Simulation summary

At the PET-MAD-S 1.6 (machine-learned potential) level, Al$_2$GaAs$_2$P [No. 156] shows a formation energy of -0.6 eV/atom.
According to r2SCAN+D3(BJ), ordered InSe$_{0.5}$S$_{0.5}$ [No. 160] has a formation energy of -0.7 eV/atom.
At the PBE level, cuprite-type disilver oxide (remark: doubtful: it includes the strain energy of another functional's geometry) shows a formation energy of -0.1 eV/atom. Experiment gives it a formation enthalpy of -31.05 kJ/mol (298.15 K).
According to MACE-MPA-0+D3(BJ) (machine-learned potential), In4GaSb3As2 [Cm] has a formation energy of -0.1 eV/atom.
According to SevenNet-0 (machine-learned potential), AlYO3 [P3m1] has a formation energy of -3.0 eV/atom. Measurements on AlYO3 (perovskite, Pnma) find a formation enthalpy of -1813.4 kJ/mol (298 K).
At the r2SCAN level, the scandium indium aluminum oxide ScInAl$_2$O$_6$ [No. 146] (remark: doubtful: it includes the strain energy of another functional's geometry) shows a formation energy of -3.0 eV/atom.
According to PET-MAD-S 1.6+D3(BJ) (machine-learned potential), CaHfS3 [R32] has a formation energy of -2.1 eV/atom.
According to rSCAN, WMo2Si6 [C222] (remark: doubtful: it includes the strain energy of another functional's geometry) has a formation energy of -0.4 eV/atom.
At the PBE level, FePtSi2 [P21] shows a formation energy of -0.4 eV/atom.
At the PET-MAD-S 1.6 (machine-learned potential) level, Al$_5$In$_2$AsSb$_3$P$_3$ [No. 8] shows a formation energy of -0.4 eV/atom.
At the PBEsol level, HgZnS2 [P3m1] shows a formation energy of -0.5 eV/atom.
At the r2SCAN+rVV10 level, orthorhombic barium dichloride [No. 62] shows a formation energy of -3.0 eV/atom. As measured, it has a formation enthalpy of -860 kJ/mol (standard enthalpy, from Born-Haber cycle data).
At the PBE level, Ga$_3$BP$_4$ [No. 215] shows a formation energy of -0.3 eV/atom.
At the PBE level, the Sc-Fe-Co-Rh compound Sc$_4$FeCo$_3$Rh$_4$ [No. 10] shows a formation energy of -0.5 eV/atom.
According to PET-OMat-S (machine-learned potential), the hafnium aluminum germanide Hf$_8$Al$_3$Ge [No. 89] has a formation energy of -0.4 eV/atom.
At the PBE level, monoclinic diarsenic tritelluride shows a formation energy of 0.0 eV/atom. Experimentally, As2Te3 (C2/m) has a formation enthalpy of -37.656 kJ/mol, or -0.078056 eV/atom (298.15 K).
According to r2SCAN, the calcium lead zirconium oxide CaPbZr$_2$O$_6$ [No. 25] (remark: doubtful: it includes the strain energy of another functional's geometry) has a formation energy of -3.1 eV/atom.
According to PBEsol, MnP-type palladium monogermanide [No. 62] has a formation energy of -0.5 eV/atom.
At the LDA level, the yttrium scandium nitride YSc$_4$N$_5$ [No. 12] (remark: doubtful: it includes the strain energy of another functional's geometry) shows a formation energy of -2.5 eV/atom.
According to optB88-vdW, Sn$_2$Si$_5$C$_5$ [No. 8] (remark: doubtful: it includes the strain energy of another functional's geometry) has a formation energy of 0.7 eV/atom.
According to RPBE, Mg3ZnO4 [Pm-3m] has a formation energy of -2.3 eV/atom.
According to MACE-MPA-0 (machine-learned potential), B$_6$N$_3$AsP$_2$ [No. 157] has a formation energy of -0.2 eV/atom.
According to PBEsol, L12 Pt$_3$Ti [No. 221] has a formation energy of -0.9 eV/atom.
At the PBEsol level, ordered In$_{0.25}$Ga$_{0.5}$Al$_{0.25}$Sb [No. 8] (remark: doubtful: it includes the strain energy of another functional's geometry) shows a formation energy of -0.1 eV/atom.